Computed values

According to DFT-PBE, SnGeC8 in R3m has a V/N of 8.9 A^3/atom.
At the DFT-PBEsol level, Ga3P2As in P3m1 shows a V/N of 20.9 A^3/atom.
At the PET-OMAD-S (machine-learned potential) level, Al₂PdCd in Fm-3m (remark: without LO-TO splitting) shows an ω_max(Γ) of 214 cm⁻¹.
According to MACE-MPA-0 (machine-learned potential), Ta₂HfZnO₈ in P2 (remark: without LO-TO splitting) has an ω_max(Γ) of 816 cm⁻¹.
According to GFN1-xTB (tight binding), GeSi₁₁ in Pmm2 (+3% strain along the [010] axis, no transverse cell relaxation) (remark: doubtful) has a me* of 0.40 mₑ.
According to PET-OMAD-S (machine-learned potential), ordered Sc₀.₅In₀.₅N in Cm (+3.6% [001]/[010] shear strain) has an energy difference ΔE with respect to the unstrained lattice of 2.117 meV/atom and a shear stress σs of 1.282 GPa.
At the DFT-PBE level, ordered Cd₀.₅Zn₀.₅Te in R3m shows a me* of 0.06 mₑ.
According to DFT-PBEsol, CdKSb in P4/nmm (-1% equibiaxial strain in (001)) (remark: doubtful: the k-mesh, or the interpolation on it, may be too coarse) has a lowest optical-branch frequency at the BZ center (negative for an imaginary mode) of 35.70 cm⁻¹.